PET-MAD-S 1.6 (machine-learned potential) gives InBPSb in P3m1 a Hill-averaged shear modulus G<sub>H</sub> of 41.90 GPa, a modulus of elasticity (Hill average) of 106.5 GPa, an elastic stiffness coefficient c<sub>11</sub> of 140.6 GPa, an elastic stiffness coefficient c<sub>12</sub> of 45.91 GPa, an elastic stiffness coefficient c<sub>13</sub> of 32.41 GPa and an elastic stiffness coefficient c<sub>33</sub> of 195.6 GPa.
PET-OMAD-S (machine-learned potential) predicts that ZrPdSi2 in Pmn21 has a Hill-averaged shear modulus G<sub>H</sub> of 56.72 GPa, a modulus of elasticity (Hill average) of 151.2 GPa and a largest normal-mode wavenumber at the simulation cell's Brillouin-zone center of 367.9 cm^-1.